Calculated properties

Task: estimate the rev-vdW-DF2 result for the loss of one H atom from adsorbed BH$_{3}$ to the Mo(321) surface, leaving BH$_{2}$* and H*, at a N(CH$_{3}$)$_{2}$ precoverage of 3.6 per nm² (1.11 nm² of surface per periodic cell) (remark: this method missed its lab check on clean surfaces' barriers; the layer rearranges into a higher form than its reference, and a lower one may exist).
Answer: reverse E$_{a}$ relative to isolated adsorbed products 0.57 eV

Q: What does r2SCAN-D4//ωB97X-D3(BJ) give for the gas-phase dissociative ionization e⁻ + ScCl2(OSiMe3) → ScCl(OSiMe3)⁺ (rearranged) + Cl + 2 e⁻ (remark: not checked against measurements)?
A: The reaction threshold energy from thermochemistry at 0 K is 11.23 eV.

Q: What does DFT (LDA) give for monolayer ZrSSe on monolayer ZrSe$_{2}$, S-Zr-Se from the bottom, in AbC CbA stacking (stacking sequence read from the bottom up, capital letters denote anions, lattice-matched by strain) (remark: not checked against measurements; rough, as the gap is nearly or fully closed)?
A: The stacking energy with respect to AbC AcB is 49.02 meV per unit cell, the d$_{int}$ (distance between the layers' facing atomic planes) is 3.355 Å and the ΔV (top vacuum − bottom vacuum) is -133.3 mV.

Q: What does PBE0-D3(BJ)//ωB97X-D3(BJ) give for gas-phase silyl group transfer between In(CH$_{3}$)$_{3}$ and Si$_{2}$Cl$_{6}$ producing In(SiCl$_{3}$)(CH$_{3}$)$_{2}$ and SiCl$_{3}$CH$_{3}$ (remark: not checked against measurements; a lower saddle may exist)?
A: The relative enthalpy ΔH of the singlet TS in step 1 of 2 at 298 K (separated reactants as zero) is 80.0 kJ mol⁻¹.

Q: What does r2SCAN+rVV10 give for the band of the torsion of CH3 bonded to C (one mode per cell) at the reacting site after the step O-H* + SiMe3(NEt2) → O-SiMe2(NEt2)* + CH4 on amorphous SiO2 with 4.1 OH per nm² (1.5 nm² cell) (remark: one small patch, and a learned potential made the glass; the product may have lower forms; less sure, as it couples to atoms that were held)?
A: The relative contribution of the named vibration to the band is 72 %.

Q: What does DFT-PBEsol give for interstitial He at the 1/2⟨111⟩ edge dislocation in Nb in Im$\bar{3}$m (b = 1/2⟨111⟩, ξ ∥ ⟨112⟩, (110) glide plane, defect repeated periodically every 8.0 Å along the line) (remark: the same calculation in r2SCAN missed its lab check in other metals)?
A: The binding energy to the dislocation (positive = attractive) is 0.54 eV.

Task: estimate the DFT (r2SCAN) result for the gold–silicon complex (Au$_{\mathrm{Si}}$–Si$_{\mathrm{i}}$) in Si (charge-state-specific ground-state geometry).
Answer: minimum eigenvalue of the elastic dipole tensor P(q = -1), electron chemical potential at the VBM (positive for a defect that expands the host) 5.0 eV, elastic dipole P$_{mid}$ (intermediate eigenvalue, positive for outward expansion of the crystal), charge -1, E$_{F}$ = VBM 5.0 eV and largest principal elastic dipole component, q = -1, Fermi level referenced to and set at the VBM (positive sign for lattice dilation) 15.2 eV

Q: What does ωB97M-V/SMD//B3LYP-D4 with 12 explicit outer waters give for the ionization equilibrium [Co(C$_{10}$H$_{13}$N$_{2}$O$_{8}$)(H$_{2}$O)]⁻ ⇌ H⁺ + [Co(C$_{10}$H$_{12}$N$_{2}$O$_{8}$)(H$_{2}$O)]²⁻ in water (ligand, in any protonation state: ethylenediaminetetraacetate) (remark: this method missed its lab check; the method's mean absolute error on like measurements is 1.6 log units)?
A: The dissociation constant (pKa, 25 °C) is -0.1 and the standard free energy of reaction (ΔG°_r, 25 °C) is -0.5 kJ mol⁻¹.

Q: What does DFT (r2SCAN) give for Ca migration by the vacancy mechanism in NiAl in Pm-3m (on Al's site, paired with a vacancy of Al)?
A: The q$_{Bader}$(Ca) at the transition state is 1.17 e, the transition-state calcium magnetic moment is 0 μ_B, the transition-state relaxation volume is 12.3 Å3, the nearest calcium-nickel distance at the transition state is 2.57 Å and the nearest calcium-aluminum distance at the transition state is 2.91 Å.

Q: What does hybrid DFT (HSE06) give for the titanium–hydrogen complex (Ti$_{\mathrm{Si}}$–H$_{\mathrm{i}}$) in beta-Si$_{3}$N$_{4}$ in P6$_{3}$/m (charge-state-specific ground-state geometry) (remark: not checked against measurements)?
A: The defect relaxation volume for q = 0 is 10.3 Å3.

Q: What does DFT (r2SCAN) give for an O atom (bonded to 3 In and 1 Ga; 2.77 Å from the defect) at an O vacancy holding one H (charge -1; as H on metal; the missing O was bonded to 2 In and 1 Ga; nearest metals In at 1.9 Å, In at 2.0 Å, Ga at 2.8 Å, In at 3.4 Å and In at 3.4 Å) in amorphous In-Ga oxide (In:Ga = 2:1) (remark: such values missed their lab check; a learned potential made the glass; it may ionize in a larger cell; metals trap two of the electrons, and in HSE06 such forms are almost never as stable as charge +1; includes a lasting rearrangement of the glass)?
A: The ¹⁷O QCC (C_Q) is 1.74 MHz and the quadrupole asymmetry parameter η is 0.79.

Q: What does DFT (r2SCAN) give for an O atom (bonded to 2 Ga and 1 Zn; 3.63 Å from the defect) at interstitial H (charge -1; as a hydroxyl; nearest metals Ga at 2.4 Å, Zn at 2.4 Å, Zn at 2.5 Å, Ga at 3.0 Å and Ga at 3.4 Å) in amorphous Ga-Zn oxide (Ga:Zn = 2:1) (remark: not checked against measurements; a learned potential made the glass; metals trap two of the electrons; includes a lasting rearrangement of the glass; without the cell's charged background, about 0.2 eV higher per unit of positive charge; with the core hole its sign may differ)?
A: The initial-state O 1s core-level binding energy shift relative to the O average in the defect-free film is 0.03 eV and the O 1s binding energy shift in the initial-state approximation, relative to the same atom without the defect is -0.12 eV.

Q: What does rev-vdW-DF2 give for Ni substitutional at the S site of freestanding single-layer 1T-SnS$_{2}$ (remark: the same atoms are lower as another defect; not checked against measurements)?
A: The formation energy in charge state 0, referenced to the fcc Ni and α-S elemental phases is 2.26 eV.

Q: What does DFT (r2SCAN) give for cleavage through a sheet of Ta on Rh sites in the (111) plane of Rh in Fm$\bar{3}$m (1 Ta per 4 primitive in-plane unit cells (planar density 4.0 × 10¹⁴ cm⁻²), electrically neutral cell, fracture plane between layers initially 2.19 Å apart) (remark: not checked against measurements; r2SCAN probably overstates the clean faces' magnetism)?
A: The relaxed W$_{sep}$ (total for the two surfaces) is 4.85 J m⁻².

Task: estimate the hybrid DFT (HSE06) result for interstitial Ir in alpha-Al2O3 in R-3c (charge +2, spin 1/2, about Ci symmetry, nucleus: Al with 6 O at 1.82 to 2.08 Å, 2.87 Å from the atom with the most spin, mean of 2 alike) (remark: the isotropic part lacks core polarization).
Answer: smallest-magnitude principal value of the ²⁷Al hyperfine tensor -1.78 MHz, principal ²⁷Al hyperfine coupling of second-largest magnitude -3.37 MHz and largest-magnitude principal value of the ²⁷Al hyperfine tensor -3.62 MHz

Task: estimate the r2SCAN ΔSCF on r2SCAN+rVV10 geometries result for a C atom (bonded to H and 2 C; one of 5 alike) of intact adsorbed aniline on bare monoclinic HfO2(001) (coverage 0.95 per nm²) (remark: not checked against measurements; the surface is metastable, as it has a lower form).
Answer: C 1s XPS chemical shift vs. C bonded to H and 2 C in gaseous aniline, mean of 5 such atoms 0.40 eV, initial-state part of the C 1s shift (relative to C bonded to H and 2 C in gaseous aniline, a mean over 5 such atoms) 1.32 eV and final-state (screening) part of the C 1s shift (relative to C bonded to H and 2 C in gaseous aniline, a mean over 5 such atoms) -0.92 eV

Task: estimate the spin-polarized r2SCAN+rVV10 on geometries relaxed without spin result for a zero-bias junction of FE Hf$_{0.5}$Zr$_{0.5}$O$_{2}$(001) (Pca2_1) with Ti-terminated TiN(111) on both sides (8 cation planes thick, ordered alloy, rock-salt TiN strained to fit the film, abrupt single-domain model, polarization counted from cubic fluorite, with Ta in place of all the outermost cations and 1/2 O added for each outermost cation at its top interface) (remark: not checked against measurements).
Answer: energy of the up-polarized state relative to the down-polarized state -0.55 J m⁻²

Q: What does DD-RSH-CAM give for palladium at the cadmium position (Pd$_{\mathrm{Cd}}$) in wurtzite CdS?
A: The Pd–S nearest-neighbour bond length for charge +1 is 2.38 Å, the off-centre displacement of the Pd atom at charge +1 is 0.02 Å, the Pd–S nearest-neighbour bond length for charge 0 is 2.44 Å, the off-centre displacement of the Pd atom at charge 0 is 0.17 Å, the Pd–S nearest-neighbour bond length for charge -1 is 2.40 Å and the off-centre displacement of the Pd atom at charge -1 is 0.51 Å.

Task: estimate the hybrid DFT (HSE06) result for silicon at the aluminum position (Si$_{\mathrm{Al}}$) in ordered Ga$_{0.875}$Al$_{0.125}$As in F$\bar{4}$3m (alloy with an ordered atomic arrangement) (remark: this method missed its lab check).
Answer: upper limit of the stable charge-state range 1 e and lowest stable defect charge state 0.00 e

Task: estimate the RPBE at r2SCAN's lattice result for the carbon–carbon complex (C$_{\mathrm{B}}$–C$_{\mathrm{B}}$) in cubic BN (charge 0, C2v symmetry, atom: the other of the defect's two C, with 3 N and 1 C as neighbours).
Answer: ω$_{E}$ (stiffest axis, all other atoms clamped) 1035 cm-1

Q: What does DFT (r2SCAN) give for an O atom (bonded to 1 In and 4 Zn; 3.35 Å from the defect) at two interstitial H from a split H2 (charge 0; as one H on metal and a hydroxyl; the metals nearest to either H are Zn at 1.6 Å, Zn at 2.3 Å, Zn at 2.4 Å, Zn at 2.4 Å and Zn at 2.6 Å) in amorphous oxide of In and Zn in the atomic ratio 1:3 (remark: such values missed their lab check; a learned potential made the glass)?
A: The ¹⁷O QCC (C_Q) is -0.74 MHz and the quadrupole asymmetry parameter η is 0.47.

Task: estimate the ωB97M-V/C-PCM//B3LYP-D4 result for the Si(OH)$_{2}$-Si bond along an edge of a ten-atom silicon cage with H caps, as on Si(100), under aqueous H$_{2}$O$_{2}$/F⁻ oxidation (+3 explicit H2O, [preassociated etchant] = 1 M, stepwise oxidation) (remark: this method missed its lab check).
Answer: G(reactant complex) − G(separated reactants) at 25 °C 0.8 kJ mol⁻¹, Gibbs free energy change at 25 °C from the separated reactants to transition state 1 (Si-F bond-forming step) 34.4 kJ mol⁻¹, relative free energy ΔG of the adduct IM1 at 25 °C (separated reactants taken as zero) 12.6 kJ mol⁻¹, Gibbs free energy ΔG at 25 °C of the second transition state, in which the Si–Si bond breaks, referenced to infinitely separated reactants 15.3 kJ mol⁻¹, free energy of intermediate 2, with the bond cleaved and a new group on the centre, relative to the isolated reactants at 25 °C -1.1 kJ mol⁻¹ and Gibbs energy of the third transition state relative to the separated reactants (Si-O forms, O-O breaks and 2 H transfers, 25 °C) 57.1 kJ/mol

Q: What does optB88-vdW//rev-vdW-DF2 give for Cl elimination from adsorbed Si$_{2}$Cl$_{6}$ to adsorbed SiCl$_{2}$SiCl$_{3}$ on Si-terminated ZrSi$_{2}$(021) (lattice axes c < a < b) (remark: not checked against measurements; an adsorbed state has a lower form, perhaps behind a barrier)?
A: The reaction energy with each species adsorbed separately is -1.56 eV.

Task: estimate the B3LYP-D4/C-PCM result for the intermediate in the aqueous cleavage of the Ge-O bond of Ge(GeH3)3-OGeH3 (a cluster model of germanium's native oxide) by F⁻ (3 further explicit waters, etchant at 1 mol/L, associative path; at this point: adduct).
Answer: Ge–O distance to the leaving group 1.951 Å, length of the new Ge-F bond 2.312 Å and new bond–leaving group bond angle 178 degrees

Q: What does r2SCAN+rVV10 give for the etch step Cl(g) → Cl (on the site's own Ge), with none of the surface's bonds parted, though Ge-Ge is stretched to 3.0 Å (the first reaction of Cl• near the Ge-Si dimer bond of (*Ge)2(*SiCl)GeCl) on Si0.5Ge0.5(100)-(2×1), with one Cl on each dimer atom (at a site where one Ge atom starts bonded to Cl at 2.16, Ge at 2.44, Ge at 2.45, Si at 2.47 Å, 1.22 nm² cell) (remark: its electronic state is in doubt; one random arrangement of the alloy; the etchant has already bound at the start; the saddle may be that of another motion; without the halogen atom's spin-orbit coupling)?
A: The zero-point energy correction to the transition-state energy, relative to the separated reactants is 0.01 eV.

Task: estimate the DD-PBE0 result for O interstitial in amorphous In-Zn-O (In:Zn = 5:1) (site whose q = 0 optimized structure is a peroxide, cation distances 2.26 and 2.33 Å (both In) for one O, 2.06 Å (Zn), 2.29 Å (In) and 2.36 Å (In) for the other) (remark: a learned potential made the glass; not checked against measurements, and a related check on crystals missed; a single hole may be bound too weakly; one site in one model; includes a lasting rearrangement of the glass; a lower form of another sort isn't counted).
Answer: effective correlation energy U -0.90 eV

Task: estimate the hybrid DFT (HSE06) result for Ge on Hf's site near the interface of monoclinic HfO2(001) on amorphous SiO2 (interface 2 + 0.5 Å into m-HfO$_{2}$, 7 oxygen neighbours) (remark: one site in one model; a metastable level; this method missed its lab check; includes rebonding).
Answer: vertical level above the valence band of monoclinic HfO$_{2}$, charge -1 to -2 5.83 eV, structural relaxation energy after vertical charging, q = -1 to q = -2 2.06 eV, vertical level above the valence band of monoclinic HfO$_{2}$, charge -2 to -1 1.58 eV, structural relaxation energy after vertical charging, q = -2 to q = -1 2.18 eV and total mass-weighted displacement, -1/-2 8.4 amu^½ Å

Q: What does PBE0-D3(BJ) give for the gas-phase reaction B(OtBu)3 → B(OH)(OtBu)2 + Me2C=CH2 (remark: not checked against measurements)?
A: The activation entropy ΔS‡ at T = 298 K and p = 1 bar for a single step is 25 J/(mol K).

Q: What does DD-r2SCAN give for a vacancy on the scandium sublattice (V$_{\mathrm{Sc}}$) in cubic Sc$_{2}$O$_{3}$ (6-fold O-coordinated Sc site, mean distance 2.12 Å, total magnetic moment 1 μB for q = -2 and 0 μB for q = -3) (remark: one charge is never the lowest (negative U))?
A: The offset ΔQ of the potential energy curve minima for charge states -2 and -3 is 1.95 amu^½ Å and the ΔR$_{max}$ between charge states -2 and -3 is 0.16 Å.

Q: What does DFT (r2SCAN) give for an O atom (bonded to 3 Ga; 3.05 Å from the defect) at an O vacancy holding one H (charge -1; as H on metal; the missing O was bonded to 3 Ga; nearest metals Ga at 1.8 Å, Ga at 1.8 Å, Ga at 2.0 Å, Ga at 3.3 Å and Ga at 3.6 Å) in amorphous oxide of In and Ga in the atomic ratio 1:5 (remark: not checked against measurements; a learned potential made the glass; metals trap two of the electrons, and in HSE06 such forms are almost never as stable as charge +1; without the cell's charged background, about 0.2 eV higher per unit of positive charge; with the core hole its sign may differ)?
A: The initial-state O 1s core-level binding energy shift relative to the O average in the defect-free film is 0.40 eV and the O 1s binding energy shift in the initial-state approximation, relative to the same atom without the defect is 0.06 eV.

Q: What does r2SCAN+rVV10 give for a bilayer of GaSe-type Ga2SeTe (Se-Ga-Ga-Te from the bottom) on SnSe2 in AbC CaaC stacking (stacking sequence read from the bottom up, capital letters denote anions, lattice-matched by strain) (remark: not checked against measurements)?
A: The energy relative to AbC AbbA stacking is 82.81 meV per unit cell, the d$_{int}$ (distance between the layers' facing atomic planes) is 3.925 Å and the ΔV (top vacuum − bottom vacuum) is 383.2 mV.

Q: What does r2SCAN+rVV10 give for (001)-oriented polar orthorhombic Hf$_{0.5}$Zr$_{0.5}$O$_{2}$ (space group Pca2_1) between short-circuited (110)-oriented molybdenum electrodes (8 cation planes thick, ordered alloy, bcc Mo strained to fit the film, abrupt single-domain model, polarization counted from cubic fluorite, with Mg in place of all the outermost cations and 1 O removed for each outermost cation at its top interface, polarized away from the top interface) (remark: not checked against measurements; the film became distorted at an interface)?
A: The ΔΦ$_{Bn}$ (top interface, vs. stoichiometric interface) is 0.92 eV.